{"formula": "Sn1 V1 W1", "sg": "I4/mmm, No. 139", "case": "(101) surface plane, 12.5 Å thick", "xc": "r2SCAN", "work function [eV]": 3.9}
{"formula": "Sc2CoGa", "sg": "Fm-3m", "case": "(110) surface, 4.5 Å film", "xc": "SOGGA", "remark": "not the ground state", "work function [eV]": 3.3}
{"formula": "Co1 Ni4 Si10", "sg": "I4/m, No. 87", "case": "(100) surface plane, 8.5 Å thick", "xc": "vdW-DF-C09", "work function [eV]": 4.7}
{"formula": "Al2 Ni1 Pd3 Zr2", "sg": "P3m1, No. 156", "case": "(11-20) surface plane, 4.2 Å thick", "xc": "r2SCAN+rVV10", "work function [eV]": 4.4}
{"formula": "Ag1 Cu1 Zn2", "sg": "R-3m, No. 166", "case": "(11-20) surface plane, 4.1 Å thick", "xc": "r2SCAN", "work function [eV]": 3.9}
{"formula": "Cu3 Ru1 Y4", "case": "(110)-oriented slab, roughly 7 Å in thickness, outermost Cu sites occupied by Mn", "xc": "HSE06", "work function [eV]": 3.6}
{"formula": "Co4 Ta1 W1", "sg": "P-3m1, No. 164", "case": "(10-10) surface plane, 4.0 Å thick", "xc": "PBEsol+SOC", "work function [eV]": 4.4}
{"formula": "Ir2Si", "sg": "Pnma", "case": "(001) surface, 15.3 Å film", "xc": "HSE06", "work function [eV]": 5.1}